Calculated properties

| compound | space group | functional | net magnetic moment [μB/atom] |
|---|---|---|---|
| LiVF<sub>6</sub> | C2/m, #12 | r2SCAN | 0.00 |
| RbAgBi<sub>2</sub>O<sub>4</sub> | C2/m, #12 | optB86b-vdW | 0.00 |